Computed values

Calculations on a 2D sheet of TiSnS₂Se₂ (space group P2/m) (2 layers thick) with PBE+D3(BJ) yield an electron work function of 5.90 eV.
With LDA, we obtain for a 2D sheet of InS (space group C2/m) (1-layer slab) a hole effective mass (harmonic mean over directions) of 0.545 mₑ.
Calculations on Na₂S₃ (space group Cmc2₁) with r²SCAN yield a unit-cell edge length a of 6.905 Å, a lattice parameter b of 9.014 Å, a lattice constant c of 6.789 Å, a ρ of 2.234 g/cc, a ⟨d_NN⟩ of 2.408 Å and a mean nearest-neighbour distance of S of 2.087 Å.
With r²SCAN, we obtain for O_C in δ-WC (on 1 of 18 sublattice sites) a mean density of states in a window of roughly ±0.4 eV centred on E_F of 0.098 states/eV per atom.